DFT results

| compound | symmetry | case | method | remark | result |
|---|---|---|---|---|---|
| orthorhombic W$_{3}$MoSe$_{6}$Te$_{2}$ | Pmm2 | [010]–[001] shear strain: +4.5% | r2SCAN+D3(BJ) | - | nearest-neighbor distance averaged over all atoms 2.559 Å; shortest Se–neighbor distance in the first coordination shell 2.519 Å; largest Se–ligand distance in the first coordination shell 2.549 Å |
| monoclinic Ti$_{2}$Al$_{2}$C$_{3}$ | C2/m | - | WC | doubtful: it includes the strain energy of another functional's geometry | ΔE$_{f}$ -0.4 eV atom⁻¹ |
| monoclinic Ge$_{5}$Se$_{7}$ | C2/m | +2% uniaxial deformation along [100] | PBEsol | - | volume per atom 22 Å³/atom |
| trigonal Ga$_{2}$Al$_{4}$Sb$_{3}$As$_{3}$ | P3m1 | - | MACE-MPA-0 (machine-learned potential) | - | lowest zone-center optical phonon frequency (negative if imaginary) 31.28 cm⁻¹ |